We ran GGA-PBEsol on Ba2ZrSnO6 (space group I4/m) and found that its lattice constant a is 5.866 Å, its lattice constant c is 8.297 Å, its density is 6.753 g/cm³ and its mean distance to the nearest neighbour is 2.241 Å.
When W2SiP (space group #99) is calculated with r²SCAN, the lattice constant a is 3.149 Å, the lattice constant c is 5.601 Å, the density is 12.76 g/cm³ and the mean distance to the nearest neighbour is 2.506 Å.